DFT results

Calculations on the recoil ejection of Al(OH) from the surface of hydroxylated α-Al2O3(0001), with 5.1 terminal OH and 5.1 bridging OH per nm² (kick along the outward normal to the group Al(OH) as a whole, which has 3 Al-O bonds to the surface and whose Al lies 2.31 Å below the highest atom, 1.37 nm² cell at 0 K) with DFT-r2SCAN (remark: not checked against measurements) yield a frozen-atom removal energy (to take neutral Al(OH) far away with every atom frozen) of 11.07 eV. Calculations on O at a vacancy of W near W on Si's site in W5Si3 (tungsten silicide) in I4/mcm, No. 140 (replacing one 8h Si atom) with RPBE + defect scattering theory (remark: not checked against measurements; spin-orbit coupling would change it) yield a residual resistivity in the dilute limit (averaged over directions) of 95.4 μΩ cm per at.%. With r2SCAN molecular dynamics, we obtain for the recoil ejection of AlBr from the surface of (111) surface of aluminum, initially bare, with 3.6 bromine atoms added per square nanometer (kick along the outward normal to the group AlBr as a whole, which has 6 Al-Al bonds to the surface and whose Al lies 2.35 Å below the highest atom, 0.83 nm² cell at 0 K, one trajectory after a recoil of 2.862 eV) a greatest force pulling the AlBr back of 1.54 eV/Å, a rise of the AlBr at the greatest force of 1.61 Å, an angle of its flight from the normal (as the AlBr comes clear) of 5 degrees, a kinetic energy of its lateral motion (as the AlBr comes clear) of 0.00 eV, a kinetic energy of its rotation and vibration (as the AlBr comes clear) of 0.02 eV and a kinetic energy of the slab (as the AlBr comes clear) of 0.21 eV. Calculations on the gas-phase dissociative ionization e⁻ + W(vtms)(CO)4 → W(vtms)(CO)3 + CO⁺ + 2 e⁻ (vtms: vinyltrimethylsilane) with PBE0-D3(BJ)//ωB97X-D3(BJ) (remark: not checked against measurements) yield a thermochemical threshold energy at 0 K of 15.60 eV. With HSE06-D3(BJ)//r2SCAN+rVV10, we obtain for the reaction OH* + tBuOH → OtBu* + H2O (surface group's replacement) on La2O3 (0001) (hexagonal, hydroxylated, 10.0 OH/nm²) (1.20 nm² cell) (remark: not checked against measurements; the product isn't quite the equation's) a reaction energy (from the separated reactants to the separated products) of -0.12 eV, a reaction energy (from the separated reactants to the adsorbed products, before desorption) of -0.72 eV and a desorption energy of the gaseous product of 0.60 eV. Calculations on wurtzite GaN with P on 2.08% of the anion sites (stress-free, Ga48PN47 cell, uniform polarization reversal through the layered hexagonal structure) with DFT-PBEsol (remark: the same calculation in r2SCAN+rVV10 missed its lab check; real films switch at far lower fields) yield an intrinsic coercive field from the path's steepest slope (forward) of 37.8 MV/cm and an intrinsic coercive field from the path's steepest slope (backward) of 37.8 MV/cm. With LAK on r2SCAN geometries, we obtain for an O atom (bonded to 3 In and 1 Zn; 2.87 Å from the defect) at an O vacancy with one H 2.4 Å away (charge -1; as H on metal; the missing O was bonded to 2 In, 1 Ga and 1 Zn; the metals nearest to the vacant site are In at 1.5 Å, In at 1.8 Å, Zn at 2.6 Å, Ga at 2.9 Å and Zn at 3.7 Å) in amorphous In-Ga-Zn oxide (In:Ga:Zn = 5:1:3) (remark: such values missed their lab check; a learned potential made the glass; it may ionize in a larger cell; metals trap two of the electrons, and in HSE06 such forms are almost never as stable as charge +1) a quadrupole coupling C_Q of ¹⁷O of -2.21 MHz. With rev-vdW-DF2, we obtain for an ordered monolayer of the thiol C11H22S (R-SH → RS* + ½ H2, R = undec-10-enyl) on clean cobalt (0001) surface (3.81 molecules per nm², 1 per cell) (remark: not checked against measurements; uncertain by about 0.2 μB) a change in the ferromagnetic slab's spin moment on coating of -0.6 μB per molecule. Calculations on missing O atom with 2 H atoms added, near the boundary of amorphous La2O3 on amorphous SiO2 (1.8 Å into the amorphous La2O3 from interface 1) with DFT-HSE06 (remark: one site in one model; not checked against measurements) yield a binding energy (positive if bound) relative to 2 free H atoms (charge 0 before and after) of 6.88 eV and a binding energy (positive if bound) relative to 2 free H atoms (Fermi level at the CBM of amorphous La2O3) of 6.88 eV. With DFT-r2SCAN, we obtain for an extra Rh atom in amorphous GeS2 (charge +1, mean over cells) (remark: a learned potential made the glass) a Bader charge of Rh (at the transition state of migration) of 0.36 e, a net spin moment (at the transition state of migration) of 0.0 μB, a distance from Rh to its nearest atom (at the transition state of migration) of 2.25 Å and a strain energy of the glass (at the transition state of migration) of 1.05 eV. Calculations on an O atom (bonded to 1 In and 2 Ga; 2.96 Å from the defect) at an O vacancy holding one H (charge -1; as H on metal; the missing O was bonded to 2 Ga and 1 Zn; nearest metals Ga at 1.6 Å, Zn at 1.7 Å, Ga at 1.9 Å, Ga at 2.9 Å and Zn at 3.4 Å) in a-In–Ga–Zn–O with cation ratio In:Ga:Zn = 1:3:2 with LAK on r2SCAN geometries (remark: such values missed their lab check; a learned potential made the glass; it may ionize in a larger cell; metals trap two of the electrons, and in HSE06 such forms are almost never as stable as charge +1) yield a quadrupole coupling C_Q of ¹⁷O of 4.25 MHz. Calculations on O3 on the bare GaP(110) surface (coverage 0.80 per nm², reacted: split into O (on Ga and P), PO (with P from the surface, on Ga) and O (on Ga), 2 O-O bonds opened) with r2SCAN+rVV10 yield a nonlocal dispersion term of the adsorption energy of -0.15 eV. With LC-ωPBE-D3(BJ)/SMD//B3LYP-D4, we obtain for OH⁻-induced Si–Si cleavage of Si(SiH3)F2-SiH3 in water (cluster model for Si) (no further explicit waters, etchant at 1 mol/L, associative path) (remark: this method missed its lab check; with so few waters the barrier may be far off) a Gibbs energy barrier at 25 °C (largest rise from the reactants or any minimum reached first) of 50.6 kJ/mol and a log10 of the Eyring rate per bond in s⁻¹ (25 °C, 1 mol/L of etchant) of 3.9. Calculations on wurtzite GaN with Li on 8.33% of the cation sites and Hf on 16.7% of the cation sites (stress-free, one quasi-random Ga36Hf8Li4N48 cell, uniform polarization reversal through the layered hexagonal structure) with r2SCAN+rVV10 yield a volume per cation site (at the transition state) of 22.99 Å³, a c/a ratio (at the transition state) of 1.353 and a calculated band gap (at the transition state) of 1.4 eV. Calculations on a single Ag adatom at a densely packed step edge of Ta(110) with transition-state theory on PBEsol (remark: the same calculation in r2SCAN+rVV10 missed its lab check on barriers; the search for paths was incomplete) yield a rate per path of hopping along the step's foot (25 °C) of 1.3e+07 s⁻¹, a rate per path of hopping along the step's foot (100 °C) of 1.3e+08 s⁻¹, a rate per path of hopping along the step's foot (250 °C) of 2e+09 s⁻¹ and a rate per path of hopping along the step's foot (400 °C) of 8.9e+09 s⁻¹. With LC-ωPBE-D3(BJ)/SMD//B3LYP-D4, we obtain for Ga-N bond breaking by HCl(aq) in GaN modeled as a Ga(OH)F(H2O)-NHGa(OH)2(H2O) cluster (3 further explicit waters, etchant at 1 mol/L, its parts already together, a path on which the metal first binds the new group) (remark: this method missed its lab check; the metal has fewer neighbors than in many solids, so may react far more easily than its film; the metal may hold too few waters; ωB97M-V's barriers on metals are below measured ones; forms with a further bridge, which can be much lower, were left out) a Gibbs energy barrier at 25 °C (largest rise from the reactants or any minimum reached first) of 62.0 kJ/mol and a log10 of the Eyring rate per bond in s⁻¹ (25 °C, 1 mol/L of preassociated etchant) of 1.9. Calculations on La on Zr's site next to La on Zr's site in ZrSiO4 in I41/amd (charge +2, spin 2, about C2 symmetry, nucleus: O with 1 Si at 1.60 Å, 1 Zr at 2.15 Å and 1 La at 2.46 Å, 2.4 Å from the atom with the most spin, mean of 2 alike) with PBEsol on HSE06 geometries (remark: the defect's images may have set the spin's place) yield an isotropic ¹⁷O hyperfine coupling a of -0.94 MHz, an axial ¹⁷O hyperfine coupling b (A∥ = a + 2b) of -5.19 MHz, a quadrupole coupling eQVzz/h of ¹⁷O of 3.54 MHz and a net spin on the atom (in its Voronoi cell) of 0.129 electrons. Calculations on the reaction AlH2(N(CH3)2)* → AlH2* + N(CH3)2* on Al/Cu-terminated θ-CuAl2(101) with r2SCAN+rVV10//rev-vdW-DF2 (remark: the same calculation in rev-vdW-DF2 missed its lab check) yield an activation barrier from the adsorbed reactant of 0.79 eV and an energy of the transition state relative to the gas-phase reactant of -1.59 eV. With DFT-r2SCAN, we obtain for In migration by the interstitial mechanism in Ti2N in P42/mnm a magnetic moment of In (in the lowest state) of 0 μB, a relaxation volume (in the lowest state) of 18.6 Å³, a shortest In-Ti distance (in the lowest state) of 2.41 Å and a shortest In-N distance (in the lowest state) of 2.68 Å. With ωB97X-D3(BJ), we obtain for gaseous Cr(CO)4(PF3)⁻ (doublet, anion of: tetracarbonyl(trifluorophosphine)chromium) a zero-point energy of 1.196 eV. Calculations on the reaction Al(EtCp)I* → Al(EtCp)* + I* on Al-terminated NiAl(100) with RPBE//rev-vdW-DF2 (remark: this method puts whole depositions too far uphill; an adsorbate's ring lies on the surface, and has nearly left its metal) yield a reaction energy (each species adsorbed separately) of -0.38 eV. With harmonic transition-state theory on RPBE//rev-vdW-DF2, we obtain for the reaction HCOOH* → HCO* + OH* on Ru(10-15) precovered with 2.4 Me-amd per nm² (1.69 nm² cell, Me-amd: N,N'-dimethylacetamidinate) (remark: an adsorbed state may be short-lived) a log10 of the backward rate constant in s⁻¹ (300 °C, per site at unit coverages) of 6.2. Calculations on an O atom (bonded to 1 In, 1 Ga and 1 Zn; 3.40 Å from the defect) at interstitial H (charge +1; as a hydroxyl; nearest metals In at 2.3 Å, In at 2.5 Å, In at 2.6 Å, Zn at 2.7 Å and In at 2.8 Å) in a-In–Ga–Zn–O with cation ratio In:Ga:Zn = 3:2:1 with DFT-r2SCAN (remark: not checked against measurements; a learned potential made the glass; without the cell's charged background, about 0.2 eV higher per unit of positive charge; with the core hole its sign may differ) yield an initial-state O 1s binding-energy shift (relative to its element's mean in the defect-free film) of -0.10 eV and an initial-state O 1s binding-energy shift (relative to the same atom without the defect) of 0.11 eV. With DFT-PBEsol, we obtain for the band of the symmetric Si-N stretch of NH bonded to two Si (mixed with the symmetric Si-O stretch of O bonded to C and Si; one mode per cell) at the reacting site after the step N-H* + SiPh(OMe)3 → N-SiPh(OMe)2* + MeOH on β-Si3N4(0001) with 6.0 NH2 and 6.0 NH per nm² (1.5 nm² cell) (remark: the product may have lower forms) a mean length of the stretching bonds of 1.732 Å.